## amorphous In-Ga oxide (In:Ga = 1:5), Ga atom (bonded to 5 O; 3.98 Å from the defect) at interstitial H (charge -1; as H on metal; nearest metals Ga at 1.7 Å, In at 1.8 Å, Ga at 2.3 Å, In at 2.8 Å and Ga at 3.6 Å)
HSE06 on r²SCAN geometries results
remark: such values missed their lab check; a learned potential made the glass; usually not the lowest form at this charge
C_Q (e²qQ/h) of ⁷¹Ga: -15.6 MHz

## amorphous phase of In-Ga-Zn-O with 10:1:1 cation stoichiometry, Ga atom (bonded to 5 O at 1.84 to 2.21 Å), pristine structure from quench run 7
r²SCAN results
remark: such values missed their lab check; a learned potential made the glass
C_Q (e²qQ/h) of ⁷¹Ga: 19.2 MHz
asymmetry parameter of the nuclear quadrupole interaction: 0.71

## amorphous phase of In-Ga-Zn-O with 1:3:6 cation stoichiometry, Ga atom (bonded to 4 O; 2.76 Å from the defect) at an O vacancy (charge +2; the missing O was bonded to 1 Ga and 3 Zn; nearest metals Zn at 2.3 Å, Zn at 2.5 Å, Zn at 2.6 Å, Ga at 2.8 Å and Zn at 3.2 Å)
HSE06 on r²SCAN geometries results
remark: such values missed their lab check; a learned potential made the glass; includes a lasting rearrangement of the glass
C_Q (e²qQ/h) of ⁷¹Ga: -20.5 MHz

## amorphous phase of In-Ga-Zn-O with 3:2:1 cation stoichiometry, Ga atom (bonded to 4 O at 1.84 to 1.87 Å), pristine structure from quench run 5
r²SCAN results
remark: such values missed their lab check; a learned potential made the glass
C_Q (e²qQ/h) of ⁷¹Ga: -15.2 MHz
asymmetry parameter of the nuclear quadrupole interaction: 0.25

## a-Ga-Zn-O (cation ratio Ga:Zn = 1:1), Ga atom (bonded to 4 O at 1.82 to 1.88 Å) (the higher in coupling of 2 such), pristine structure from quench run 3
HSE06 on r²SCAN geometries results
remark: such values missed their lab check; a learned potential made the glass
C_Q (e²qQ/h) of ⁷¹Ga: 14.2 MHz

## am-Ga2O3, Ga atom (bonded to 6 O at 1.90 to 2.26 Å), pristine structure from quench run 6
HSE06 on r²SCAN geometries results
remark: such values missed their lab check; a learned potential made the glass
C_Q (e²qQ/h) of ⁷¹Ga: -16.4 MHz

## a-Ga-Zn-O (cation ratio Ga:Zn = 5:1), Ga atom (neighbours O at 1.87, 1.89 and 1.94 Å; H at 1.54 Å; nearest metal Ga at 3.04 Å; 1.54 Å from the defect) at an O vacancy with one H 2.0 Å away (charge -1; as H on metal; the missing O was bonded to 3 Ga; the metals nearest to the vacant site are Ga at 1.2 Å, Ga at 1.5 Å, Ga at 2.9 Å, Ga at 3.3 Å and Ga at 3.5 Å)
LAK on r²SCAN geometries results
remark: such values missed their lab check; a learned potential made the glass; metals trap two of the electrons; includes a lasting rearrangement of the glass
C_Q (e²qQ/h) of ⁷¹Ga: -31.8 MHz
asymmetry parameter of the nuclear quadrupole interaction: 0.29

## amorphous phase of In-Ga-Zn-O with 2:3:1 cation stoichiometry, Ga atom (bonded to 5 O; to 4 O without the defect; 3.22 Å from the defect) at interstitial H (charge -1; as H on metal; nearest metals In at 1.8 Å, Ga at 1.9 Å, In at 2.5 Å, Zn at 2.6 Å and In at 3.2 Å)
r²SCAN results
remark: such values missed their lab check; a learned potential made the glass; usually not the lowest form at this charge
C_Q (e²qQ/h) of ⁷¹Ga: 11.2 MHz
asymmetry parameter of the nuclear quadrupole interaction: 0.51

## amorphous phase of In-Ga-Zn-O with 1:3:2 cation stoichiometry, Ga atom (bonded to 4 O; 3.03 Å from the defect) at an O vacancy holding one H (charge +1; as H on metal; the missing O was bonded to 2 In, 1 Ga and 1 Zn; nearest metals In at 2.0 Å, Zn at 2.1 Å, In at 2.4 Å, Ga at 3.0 Å and Ga at 3.3 Å)
LAK on r²SCAN geometries results
remark: such values missed their lab check; a learned potential made the glass
C_Q (e²qQ/h) of ⁷¹Ga: 43.5 MHz

## a-In-Ga-O (cation ratio In:Ga = 1:2), Ga atom (bonded to 5 O; 3.72 Å from the defect) at an O vacancy holding one H (charge -1; as H on metal; the missing O was bonded to 2 In and 2 Ga; nearest metals In at 1.8 Å, Ga at 2.0 Å, In at 2.1 Å, Ga at 2.5 Å and Ga at 3.7 Å)
r²SCAN results
remark: such values missed their lab check; a learned potential made the glass; metals trap two of the electrons, and in HSE06 such forms are almost never as stable as charge +1
C_Q (e²qQ/h) of ⁷¹Ga: -15.7 MHz
asymmetry parameter of the nuclear quadrupole interaction: 0.47

## a-Ga-Zn-O (cation ratio Ga:Zn = 2:1), Ga atom (bonded to 4 O; 3.70 Å from the defect) at interstitial H (charge -1; as a hydroxyl; nearest metals Ga at 2.4 Å, Zn at 2.5 Å, Zn at 3.1 Å, Ga at 3.1 Å and Zn at 3.2 Å)
r²SCAN results
remark: such values missed their lab check; a learned potential made the glass; it may ionize in a larger cell; metals trap two of the electrons; the sign means little, as η is near 1
C_Q (e²qQ/h) of ⁷¹Ga: -22.5 MHz
asymmetry parameter of the nuclear quadrupole interaction: 0.99

## amorphous In-Ga-Zn oxide (In:Ga:Zn = 1:1:4), Ga atom (bonded to 4 O; 2.44 Å from the defect) at interstitial H (charge +1; as a hydroxyl; nearest metals Zn at 2.3 Å, Ga at 2.4 Å, Zn at 2.5 Å, Ga at 2.6 Å and Zn at 3.1 Å)
LAK on r²SCAN geometries results
remark: such values missed their lab check; a learned potential made the glass; includes a lasting rearrangement of the glass
C_Q (e²qQ/h) of ⁷¹Ga: -13.8 MHz